When NiFeP2O8 in R3 is calculated with DFT-r2SCAN, the atomic volume is 12 Å³/atom.

We ran r2SCAN+rVV10 on NiNb2Se4S2 in C2/m and found that its atomic volume is 21 Å³/atom.

We ran r2SCAN+rVV10 on Ca3Ni in Cmcm and found that its atomic volume is 30 Å³/atom.

When NiCa2 in Pnma is calculated with r2SCAN+rVV10, the atomic volume is 29 Å³/atom.